Simulation summary

Ti3Pd2 intermetallic (space group P4/mmm, No. 123) by r²SCAN -> net magnetization 0.22 μ_B/atom